A full inhibitor layer of pinacolborane (bound by HBpin → BC6H12O2* + ½ H2) on clean Cu(111) surface (supercell area 1.48 nm², surface density 2.7 molecules per nm²) was studied in r2SCAN+rVV10, where its average B-Cu bond length to the surface equals 2.24 Å, its average O-Cu bond length to the surface equals 2.20 Å, its mean net Bader charge of the largest adsorbed fragment per molecule equals -0.20 e and its change in the cell's dipole moment from the uninhibited surface (positive if its positive end points outward) equals 1.63 e Å.